First-principles data

## InAl2Sb3 (P3m1, no. 156)
DFT (PBEsol) results
stiffness matrix element C13: 27.77 GPa
stiffness matrix element C33: 94.64 GPa
stiffness matrix element C44: 22.78 GPa
Voigt-Reuss-Hill Poisson ratio ν_VRH: 0.279
estimated Vickers hardness (empirical correlation): 3.897 GPa
longitudinal wave velocity of the polycrystalline aggregate: 4.205 km s⁻¹

## TaP (P-6m2, no. 187)
optB88-vdW results
stiffness matrix element C13: 148.7 GPa
stiffness matrix element C33: 417.6 GPa
stiffness matrix element C44: 193.1 GPa
Voigt-Reuss-Hill Poisson ratio ν_VRH: 0.240
longitudinal wave velocity of the polycrystalline aggregate: 5.757 km s⁻¹
isotropic aggregate V_S: 3.368 km s⁻¹

## MgPbSSe (R3m, no. 160)
DFT-LDA results
stiffness matrix element C13: 48.99 GPa
stiffness matrix element C33: 108.5 GPa
stiffness matrix element C44: 46.86 GPa
Voigt-Reuss-Hill Poisson ratio ν_VRH: 0.273
longitudinal wave velocity of the polycrystalline aggregate: 4.260 km s⁻¹
isotropic aggregate V_S: 2.379 km s⁻¹

## gamma TiAl
DFT-LDA results
stiffness matrix element C13: 98.14 GPa
stiffness matrix element C33: 185.5 GPa
stiffness matrix element C44: 125.6 GPa

## Cs2PbSnCl6 (P4/mmm, no. 123)
DFT (PBE) results
stiffness matrix element C13: 8.84 GPa
stiffness matrix element C33: 49.86 GPa
stiffness matrix element C44: 5.41 GPa

## InAlN2 (P-4m2), on the lattice of GaAlN2
DFT (PBEsol) results
stiffness matrix element C13: 287.6 GPa
stiffness matrix element C33: 328.1 GPa
stiffness matrix element C44: 82.52 GPa
Voigt-Reuss-Hill Poisson ratio ν_VRH: 0.408
longitudinal wave velocity of the polycrystalline aggregate: 7.734 km s⁻¹
isotropic aggregate V_S: 3.046 km s⁻¹

## Pb2HfTiO6 (P4mm)
r2SCAN+rVV10 results
stiffness matrix element C13: 93.08 GPa
stiffness matrix element C33: 149.6 GPa
stiffness matrix element C44: 39.68 GPa
Voigt-Reuss-Hill Poisson ratio ν_VRH: 0.313
longitudinal wave velocity of the polycrystalline aggregate: 4.793 km s⁻¹
isotropic aggregate V_S: 2.502 km s⁻¹

## wurtzite GaP
WC results
stiffness matrix element C13: 40.70 GPa
stiffness matrix element C33: 185.6 GPa
stiffness matrix element C44: 40.39 GPa
Voigt-Reuss-Hill Poisson ratio ν_VRH: 0.260
estimated Vickers hardness (empirical correlation): 7.493 GPa
longitudinal wave velocity of the polycrystalline aggregate: 6.142 km s⁻¹
expt.: GaP (F-43m): Poisson's ratio 0.31 (single crystal), longitudinal speed of sound 6.33 km/s; GaP (zincblende, F-43m): Knoop hardness 945 kgf/mm²

## SrCeO3 (P3m1)
PBE+U results
stiffness matrix element C13: 63.83 GPa
stiffness matrix element C33: 122.1 GPa
stiffness matrix element C44: 49.95 GPa
Voigt-Reuss-Hill Poisson ratio ν_VRH: 0.379
longitudinal wave velocity of the polycrystalline aggregate: 4.896 km s⁻¹
isotropic aggregate V_S: 2.165 km s⁻¹

## CuS (P63mc)
DFT (PBEsol) results
stiffness matrix element C13: 83.03 GPa
stiffness matrix element C33: 165.7 GPa
stiffness matrix element C44: 20.98 GPa

## chalcopyrite LiInTe2 (I-42d)
PBE+D3 results
stiffness matrix element C13: 27.48 GPa
stiffness matrix element C33: 45.55 GPa
stiffness matrix element C44: 18.56 GPa
Voigt-Reuss-Hill Poisson ratio ν_VRH: 0.320
longitudinal wave velocity of the polycrystalline aggregate: 3.240 km s⁻¹
isotropic aggregate V_S: 1.669 km s⁻¹

## MgZnGe2O6 (R3)
DFT (PBEsol) results
stiffness matrix element C13: 88.23 GPa
stiffness matrix element C33: 270.6 GPa
stiffness matrix element C44: 55.64 GPa
Voigt-Reuss-Hill Poisson ratio ν_VRH: 0.303
longitudinal wave velocity of the polycrystalline aggregate: 7.148 km s⁻¹
isotropic aggregate V_S: 3.803 km s⁻¹